Computed values

Ir solute atom at the Σ3 (111) symmetric tilt grain boundary about [1-10] in fcc Cu, A = 0.66 nm² per solute; RPBE (remark: only its sign in r2SCAN was checked against measurements); free-surface minus interface segregation energy per solute atom (Rice-Wang, negative = embrittling), with the most stable site on either fracture surface 0.11 eV
Fe at the Σ3 (112)[1-10] symmetric tilt grain boundary in bcc Mo, one solute atom per 0.73 nm²; r²SCAN (remark: only its sign was checked against measurements); free-surface minus interface segregation energy per solute atom (Rice-Wang, negative = embrittling), with the most stable site on either fracture surface -0.40 eV; ΔW_sep (solute at its lowest-energy fracture-surface site) -0.09 J/m²
Zr at the Σ13 (31-40)[0001] symmetric tilt grain boundary in hcp Ru, A = 0.83 nm² per solute; PBEsol (remark: only its sign in r2SCAN was checked against measurements); free-surface minus interface segregation energy per solute atom (Rice-Wang, negative = embrittling), with the most stable site on either fracture surface -0.26 eV